Simulation summary

amorphous In-Ga-Zn oxide (In:Ga:Zn = 1:3:2), O atom (bonded to 1 In, 1 Ga and 1 Zn; to 1 In, 2 Ga and 1 Zn without the defect; 1.39 Å from the defect) at an O vacancy (charge +2; the missing O was bonded to 1 In, 2 Ga and 1 Zn; nearest metals In at 2.0 Å, Ga at 2.3 Å, Zn at 2.4 Å, Ga at 2.4 Å and In at 2.7 Å) / r2SCAN (remark: such values missed their lab check; a learned potential made the glass; includes a lasting rearrangement of the glass) / C_Q(¹⁷O) 4.60 MHz / EFG asymmetry parameter η 0.60
a-Ga-Zn-O (cation ratio Ga:Zn = 5:1), O atom (bonded to 2 Ga and 1 Zn at 1.80 to 1.95 Å), undefected host, quenched structure no. 7 / r²SCAN with semicore states (remark: such values missed their lab check; a learned potential made the glass) / C_Q(¹⁷O) 4.27 MHz
a-In-Zn-O (cation ratio In:Zn = 1:1), O atom (of a hydroxyl; neighbours In at 2.19 Å (which has 5 O), In at 2.27 Å (6 O), In at 2.29 Å (6 O); H at 0.987 Å; 0.99 Å from the defect) at interstitial H (charge +1; as a hydroxyl; nearest metals In at 2.6 Å, In at 2.7 Å, In at 2.8 Å, Zn at 3.0 Å and In at 3.1 Å) / LAK on r²SCAN geometries (remark: such values missed their lab check; a learned potential made the glass) / C_Q(¹⁷O) -5.41 MHz / EFG asymmetry parameter η 0.40
amorphous In-Ga-Zn-O (In:Ga:Zn = 2:1:3), O atom (bonded to 3 In and 1 Zn at 1.98 to 2.27 Å), undefected host, quenched structure no. 5 / LAK on r²SCAN geometries (remark: such values missed their lab check; a learned potential made the glass) / C_Q(¹⁷O) -2.41 MHz